Nb replacing Mo (NbMo) (site 2 of 4) in tetragonal Ta₂Mo₃ (P4/mmm) (dopant: Nb, 8.33%) was studied in r²SCAN, where its a-axis lattice constant equals 3.204 Å, its c-axis lattice parameter equals 16.11 Å, its avg. dopant–NN distance (8 neighbors) equals 2.811 Å and its atomic volume change ΔΩ/Ω0 equals 0.584 %. Within HISS, monoclinic MgMnF₄(001) (C2/c) (thickness t = 3.6 Å) is found to have a calculated bandgap energy of 6.65 eV. Within GGA-PBEsol, Ac (Fm-3m) is found to have a Poisson's ratio νH in the Hill approximation of 0.237, a longitudinal acoustic velocity (polycrystalline average) of 2.299 km s⁻¹, a polycrystalline shear wave velocity of 1.350 km s⁻¹ and a Debye temperature (elastic) of 128.0 K. hexagonal BiSF (P6₃mc) was studied in HSE, where its mean atomic volume equals 22.2 Å3/atom.